First-principles data

With r2SCAN+D3(BJ), we obtain for Cu_Sn in 4H-SnS₂ (1/8 substitution) a substitution energy of 2.85 eV.

Calculations on Au_Ag (next to 8 Ag and 4 Al) in Ag3 Al1 in No. 15 (1/24 substitution) with mBEEF (remark: doubtful: it includes the strain energy of another functional's geometry) yield a substitution energy of -0.53 eV.

Calculations on Sn substituting for Ge in LaPd4Ge2 in P42/mnm (1 in 8) with r²SCAN yield a substitution energy of 0.32 eV.

With r²SCAN, we obtain for Cu_Zn in N1 Y3 Zn1 in No. 62 (1/8 substitution) a substitution energy of 0.57 eV.